Calculated properties

| Compound | Space group | System | Functional | Density of states within about 0.2 eV of the Fermi level [states/eV per atom] |
|---|---|---|---|---|
| Ta2MoCo | P4/mmm | (110) surface, film thickness 6.7 Å | r2SCAN | 0.852 |
| SnGe3 | R-3 | (11-20) surface, film thickness 5.2 Å | LDA | 0.386 |